Simulation summary

- Si: silicon with 1 As, 2 N and 1 H added, in charge state +1, structure 305b42: DFT (r2SCAN) E − E_start -1.79 eV
- lanthanum sulfide bromide (LaSBr) (space group P2_1/c, No. 14): r2SCAN+D4 volumetric mass density 4.68 g/cc, decomposition energy (negative if stable) -9 meV per atom; vs experiment: LaSBr (CeSI type, orthorhombic, Pbca): density = 4.72 g/cm³ (X-ray density)
- GaSb with 40% AlSb, doped with 10^18 cm⁻³ Mg, grown at 520 °C with anion share 0.5 and 10^−3 bar of hydrogen, annealed at 350 °C: our DFT code (r2SCAN) decimal logarithm of the hole number density per cubic centimetre 17.95, acceptor ionization energy 0.0183 eV, supersaturation Δμ -0.409 eV
- Si_(1−x)Ge_x (x = 35%) doped with 10^19.5 cm⁻³ Ga and grown at 900 °C: VASP (PBEsol with hybrid band edges) decimal logarithm of the hole number density per cubic centimetre 19.50, log10 of the solubility limit in cm⁻³ 20.02, supersaturation Δμ -0.253 eV
- (113)-oriented TiGeSb surface (space group P4/nmm, No. 129): DFT (r2SCAN) γ_surf 1.1 J m⁻²
- aluminum-doped 4H-SiC with a doping concentration of 10^17.8 cm⁻³, annealed at 1200 °C after growth at 1500 °C, an anion share of 1 and a hydrogen pressure of 10^−1 bar: VASP (PBEsol) (remark: hydrogen from H2 or its compound with the anion, whichever gives it the lower chemical potential) decimal logarithm of the hole number density per cubic centimetre 17.31, acceptor ionization energy 0.160 eV, supersaturation Δμ -1.20 eV
- Hg4Hf6C5 (space group R-3m, No. 166): DFT (r2SCAN) cell volume per atom 16 Å³/atom
- GaInO3 II: evGW0 from r2SCAN smallest direct gap from eigenvalue self-consistent GW0 4.12 eV; vs experiment: GaInO3 (β-Ga2O3 type, C2/m): band gap = 3.3 eV (approximate)
- Sn2AgPtLa (space group P4/nmm, No. 129): DFT (r2SCAN) calculated bandgap energy 0.0 eV
- as-grown diamond (C) with 10^19.5 cm⁻³ B doping (growth temperature 1700 °C): HSE06 (33% exact exchange in cubic BN) defect energies in mass action (remark: an upper limit) log₁₀ of the charge carried by compensating defects in e per cm³ 12
- WS2, doped with 10^20.7 cm⁻³ Nb, grown at 700 °C with anion share 0.7: VASP (PBEsol with hybrid band edges) decimal logarithm of the hole number density per cubic centimetre 20.70, supersaturation Δμ 0.384 eV
- MgNa2Sb4O12 (space group R-3, No. 148): DFT (r2SCAN) cell volume per atom 12 Å³/atom
- CH3NH2 on a Ge–Si dimer of Si(100) at −3% strain: PySCF (PBE0-D3) binding energy of the intact adsorbate 1.29 eV, H-transfer barrier 0.982 eV, adsorption energy E_ads of the dissociated molecule (positive if exothermic) 1.95 eV, energy released by dissociation (−ΔE_diss) 0.659 eV
- AgAl5S8 (space group F-43m): DFT (r2SCAN) calculated bandgap energy 1.9 eV
- as-grown diamond (C) with 10^18.8 cm⁻³ Be doping (growth temperature 900 °C): VASP (PBEsol) (remark: an upper limit) log10 of the solubility limit in cm⁻³ 10.00
- vanadium(III) chloride (VCl3) (space group R-3, No. 148): r2SCAN+rVV10 volumetric mass density 2.84 g/cc, decomposition energy (negative if stable) -56 meV per atom, cohesive energy (E_coh) 3.91 eV/atom; vs experiment: density = 2.82 g/cm³ (293 K, pyknometry), cohesive energy = 3.76 eV per atom (heats of formation)